DFT results

formula & system & functional & remark & Co 2p3/2 chemical shift referenced to the substrate's own Co 2p3/2 line [eV] \\
\hline
pristine cobalt (0001) substrate & surface Co atom (bonded to 9 Co, and to Ge of the adsorbate; level with the adsorbate-free surface's top heavy atom; one of 2 alike) beside reacted GeCl4 (split into Ge (on Co) and 4 × Cl (on Co)), adsorbate coverage of 1.19 per nm² & PBEsol ΔSCF on r2SCAN+rVV10 geometries & its lab check passed, but had no case like this; other products may be lower; about the mean of a spin-split line & -0.13 \\